Task: estimate the DFT (PBEsol) result for TlGeVCl6 (space group P312).
Answer: bulk modulus 21 GPa

Task: estimate the DFT (PBEsol) result for a neutral Se vacancy (site 3 of 4) in a sheet of Nb3WSe8 (36-atom cell, from the pure elements).
Answer: formation energy 2.12 eV

Task: estimate the DFT (PBEsol) result for the Ti3Co2Cu (11-20) surface (space group P-3m1) (8.4 Å slab).
Answer: surface energy 1.97 J/m2

Q: What does MACE-MPA-0+D3(BJ) (machine-learned potential) give for the (101) surface of Rb2TeBr6 (space group I4/m) (12.4 Å film)?
A: The surface energy is 0.15 J/m2.